First-principles data

Within PBE0-D3(BJ), the gas-phase reaction TiCp(NMe2)3 + NH3 → Ti(NH2)(NMe2)3 + CpH (remark: not checked against measurements; the barrier from the reactants' complex may be much higher) is found to have a Δ‡H (one step, 298 K, from separated reactants) of 100.0 kJ/mol and an activation entropy ΔS‡ at 298 K and 1 bar, elementary step, referenced to the isolated reactants of -134 J/(mol K).
An O atom (bonded to 2 In and 2 Ga; to 1 In and 2 Ga without the defect; 3.28 Å from the defect) at interstitial H (charge +1; as a hydroxyl; nearest metals In at 2.6 Å, In at 2.7 Å, Ga at 3.0 Å, Ga at 3.0 Å and Zn at 3.4 Å) in amorphous InGaZnO4 was studied in LAK on r2SCAN geometries (remark: such values missed their lab check; a learned potential made the glass), where its nuclear quadrupole coupling constant C_Q of ¹⁷O equals -2.85 MHz.